Within PBEsol ΔSCF on r2SCAN geometries, Hf on Al's site next to O on N's site in wurtzite AlN in P63mc (charge -2, atom: Al with 1 O at 1.88 Å and 3 N at 1.95 to 1.97 Å, 1.9 Å from the defect) (remark: such values missed their lab check, which had only other elements) is found to have a core-level Al 2p binding-energy shift (relative to the perfect crystal) of -1.36 eV.

An Al atom (bonded to 1 O at 1.86 Å and 6 Ti at 2.73 to 3.18 Å; 2.8 Å from the defect's centre; in the electrode's outer plane) at Si on Ti's site (in the electrode's outer plane) in a stack of Ti3AlC(001)/m-HfO2(001)/Ti3AlC(001) MIM structure was studied in LAK ΔSCF on r2SCAN geometries (remark: atoms' shifts narrowly missed their lab check; one small model of the interface; atoms move off their sites; the stack's own moments are left out; the frozen core made Al's shifts 12% off in test molecules), where its core-level Al 2p binding-energy shift (relative to the same atom without the defect) equals 0.82 eV.

Within HSE06 ΔSCF, an Al atom (bonded to 4 O at 1.77 to 1.96 Å and 1 F at 1.78 Å; bonded to the added F; 3.3 Å into the amorphous Al2O3 from the other interface) at an O vacancy with added 2 F (charge 0; 5.6 Å into the amorphous Al2O3 from the interface) in a stack of amorphous Al2O3 on amorphous InGaZnO4 (remark: atoms' shifts narrowly missed their lab check; one small model of the interface; the frozen core made Al's shifts 12% off in test molecules) is found to have a core-level Al 2p binding-energy shift (relative to the mean line inside the amorphous Al2O3 without the defect) of 0.64 eV.

An Al atom (bonded to 4 O at 1.74 to 1.80 Å; 4.0 Å from the defect's centre; 4.9 Å into the amorphous Al2O3 from the interface) at an O vacancy with added H (charge +3; 4.7 Å into the amorphous Al2O3 from the interface) in a stack of a-Al2O3/a-In3GaZn2O8 stack was studied in PBEsol ΔSCF on HSE06 geometries (remark: atoms' shifts narrowly missed their lab check; one small model of the interface; includes a wider rearrangement of the stack; atoms move off their sites; the passivant doesn't stay bonded at the defect; the frozen core made Al's shifts 12% off in test molecules), where its core-level Al 2p binding-energy shift (relative to the mean line inside the amorphous Al2O3 without the defect) equals 1.01 eV, its initial-state part of the Al 2p shift (relative to the mean line inside the amorphous Al2O3 without the defect) equals 0.91 eV and its final-state (screening) part of the Al 2p shift (relative to the mean line inside the amorphous Al2O3 without the defect) equals 0.10 eV.

C on O's site next to Ca on Al's site in alpha-Al2O3 in R-3c (charge +1, atom: Al with 3 O at 1.72 to 1.75 Å and 1 C at 1.93 Å, 1.9 Å from the defect) was studied in HSE06 ΔSCF on r2SCAN geometries (remark: such values missed their lab check, which had only other elements), where its core-level Al 2p binding-energy shift (relative to the perfect crystal) equals -0.37 eV.

The Al_Si–V_O complex in ZrSiO4 in I4_1/amd, tetragonal (charge +1, atom: Al with 4 O at 1.71 to 1.97 Å, part of the defect) was studied in HSE06 ΔSCF on r2SCAN geometries (remark: such values missed their lab check, which had only other elements), where its core-level Al 2p binding-energy shift (relative to Al on Si's site at charge -1) equals 1.39 eV.

An Al atom (bonded to 3 O at 1.74 to 1.77 Å and 1 N at 1.81 Å; bonded to the added N; 0.3 Å into the amorphous InGa3Zn2O8 from the interface) at an O vacancy with added NH (charge 0; 0.6 Å into the amorphous Al2O3 from the interface) in a stack of a-Al2O3/a-InGa3Zn2O8 stack was studied in HSE06 ΔSCF (remark: atoms' shifts narrowly missed their lab check; one small model of the interface; includes a wider rearrangement of the stack; the frozen core made Al's shifts 12% off in test molecules; includes this model's interface dipole), where its core-level Al 2p binding-energy shift (relative to the mean line inside the amorphous Al2O3 without the defect) equals -0.74 eV.

Within HSE06 ΔSCF, an Al atom (bonded to 1 H at 1.75 Å and 4 N at 1.93 to 2.00 Å; bonded to the added H; 3.2 Å into the Al0.25Ga0.75N from the interface at the metal face (0001) of Al0.25Ga0.75N) at interstitial H (charge -1; 2.6 Å into the Al0.25Ga0.75N from the interface at the metal face (0001) of Al0.25Ga0.75N) in a stack of Si3N4 on polar-face Al0.25Ga0.75N (remark: atoms' shifts narrowly missed their lab check; one small model of the interface; the frozen core made Al's shifts 12% off in test molecules) is found to have a core-level Al 2p binding-energy shift (relative to the same atom without the defect) of -0.69 eV.

Al on Si's site next to interstitial C in 4H-SiC in P63mc (4H polytype, charge -1, on the Si site with 4 C at 1.88 to 1.89 Å and the C site with 4 Si at 1.88 to 1.90 Å, atom: Al with 5 C at 1.95 to 2.12 Å, part of the defect) was studied in r2SCAN ΔSCF (remark: such values missed their lab check, which had only other elements), where its core-level Al 2p binding-energy shift (relative to Al on Si's site at charge -1) equals 0.65 eV, its initial-state part of the Al 2p shift (relative to Al on Si's site at charge -1) equals 0.66 eV and its final-state (screening) part of the Al 2p shift (relative to Al on Si's site at charge -1) equals -0.01 eV.

Within r2SCAN ΔSCF on HSE06 geometries, an Al atom (bonded to 4 O at 1.75 to 1.84 Å; 3.0 Å from the defect's centre; 5.4 Å into the amorphous Al2O3 from the interface) at an O vacancy (charge +2; 5.2 Å into the amorphous Al2O3 from the interface) in a stack of amorphous Al2O3 on amorphous SiO2 (remark: atoms' shifts narrowly missed their lab check; one small model of the interface; includes a wider rearrangement of the stack; the frozen core made Al's shifts 12% off in test molecules) is found to have a core-level Al 2p binding-energy shift (relative to the mean line inside the amorphous Al2O3 without the defect) of 0.87 eV.

Within r2SCAN ΔSCF on HSE06 geometries, an Al atom (bonded to 5 O at 1.77 to 2.04 Å; 2.6 Å from the defect's centre; 2.0 Å into the amorphous Al2O3 from the interface) at an O vacancy with added 2 H (charge 0; 0.2 Å into the Si from the interface) in a stack of Al2O3/Si(001) interface (remark: atoms' shifts narrowly missed their lab check; one small model of the interface; includes a wider rearrangement of the stack; the frozen core made Al's shifts 12% off in test molecules) is found to have a core-level Al 2p binding-energy shift (relative to the mean line inside the amorphous Al2O3 without the defect) of -0.10 eV.

Within r2SCAN ΔSCF, the point defect Cu_Al in AlAs (charge -2, atom: Al with 4 As at 2.41 to 2.48 Å, 4.0 Å from the defect) (remark: such values missed their lab check, which had only other elements; one k-point can split like atoms by about 0.3 eV) is found to have a core-level Al 2p binding-energy shift (relative to the perfect crystal) of -0.75 eV, an initial-state part of the Al 2p shift (relative to the perfect crystal) of -0.73 eV and a final-state (screening) part of the Al 2p shift (relative to the perfect crystal) of -0.02 eV.